Calculations on gadolinium orthogallate in #161 with SevenNet-l3i5 (machine-learned potential) yield a shear modulus (VRH average) of 62.51 GPa, an aggregate Young's modulus Y (VRH) of 161.6 GPa, an elastic modulus C11 of 281.6 GPa, an elastic modulus C12 of 144.3 GPa, an elastic modulus C13 of 70.78 GPa and an elastic modulus C33 of 140.2 GPa.